Computed values

With r2SCAN meta-GGA, we obtain for orthorhombic ZrPdSi in Pnma an energy of formation of -1.04 eV/atom.
Calculations on Ba3Rh in P-31m with r2SCAN+rVV10 yield an energy of formation of -0.18 eV/atom.